Computed values

[rev-vdW-DF2] In_2/Ge(100)-p(2×2), clean, asymmetric dimers, lowest form found, unreacted with the surface (remark: the same calculation in r2SCAN+rVV10 missed its lab check; may include a change of the surface itself): cluster binding energy per atom vs. separated adatoms on the surface (positive = bound) = 0.09 eV, ΔE for detaching one adatom to infinite separation on the surface = 0.19 eV, Eb/n relative to isolated gas-phase atoms (positive = bound) = 2.54 eV
[rev-vdW-DF2] a 2-atom Ta cluster on monolayer 1T-PtSe2, lowest form found, including any reaction with the surface (remark: the same calculation in r2SCAN+rVV10 missed its lab check; an atom lies within the surface; it reacts with the surface, and a lower structure may well be missing): cluster binding energy per atom vs. separated adatoms on the surface (positive = bound) = 0.43 eV